Computed values

Task: estimate the r2SCAN result for ZnNi₅ (Cmmm).
Answer: unit-cell parameter a 3.518 Å, b 10.54 Å, unit-cell parameter c 3.508 Å, calculated density 9.165 g cm⁻³, average nearest-neighbor distance 2.457 Å and smallest separation between any nickel atom and another atom 2.444 Å

Q: What does r2SCAN give for Co₂IrNi₃Ga₂ (P4̄m2) ((001) in-plane biaxial strain of +1.5%)?
A: The net spin moment is 0.59 μB/atom.